Calculated properties

With r²SCAN, we obtain for PbAgNi₂ in I4/mmm, tetragonal a density of states within about 0.4 eV of the Fermi level of 0.617 states/eV per atom and an energy relative to the I4/mmm structure of 0.53 meV/atom.

With RS-DDH, we obtain for NiO in R3̄m, rhombohedral (uniaxial strain ∥ [11̄00]: -0.75%) a net magnetic moment of 0.00 μB/atom.

With PBEsol, we obtain for HgCr2O4 in I41/amd (-3% biaxial strain in the (100) plane, other dimensions held) a net magnetic moment of 0.00 μB/atom.

With PBEsol, we obtain for cubic WCaBa₂O₆ a Poisson's ratio (Hill average) of 0.271, a longitudinal speed of sound in a polycrystal of 5.638 km/s, a transverse speed of sound in a polycrystal of 3.158 km/s and an elastic Debye temperature of 427.8 K.

Calculations on AgCoW₂ in Pmm2, orthorhombic with LDA yield a calculated band gap of 0.00 eV.

Calculations on BAl₃SbAs₃ in P3m1, trigonal with r2SCAN+D3(BJ) yield a density of states within about 0.2 eV of the Fermi level of 0.062 states/eV per atom.

With SCAN+rVV10, we obtain for Al₂InYN₄ in C2/m, monoclinic a volume of 10.8 Å³/atom.

With vdW-DF2, we obtain for Pt₂V₂Se₇Te in P3m1, trigonal (FM ordering) a density of states within about 0.4 eV of the Fermi level of 0.493 states/eV per atom, a spin polarisation near the Fermi level of 70.82 % and a largest spin moment on one atom of 1.440 μB.

Calculations on HfSi₄C₅ in R3m, rhombohedral with MACE-MPA-0 (machine-learned potential) yield a formation energy of -0.11 eV/atom.

With r²SCAN, we obtain for MoBaS₄ in I4₁/a, tetragonal (biaxially strained by +0.8% in the (001) plane) an energy relative to the unstrained cell of 0.470 meV/atom and a mean in-plane stress, positive in tension of 0.372 GPa.

Calculations on ReUB₃ in P6₃/mmc, hexagonal (biaxially strained by +1.2% in the (0001) plane) with r2SCAN+SOC yield a density of states within about 0.2 eV of the Fermi level of 0.859 states/eV per atom, an energy relative to the unstrained cell of 6.707 meV/atom and a mean in-plane stress, positive in tension of 7.357 GPa.

With MS0, we obtain for Cd₆Pb₂Se₇S in Cm, monoclinic a mean electron effective mass of 0.29 m_e.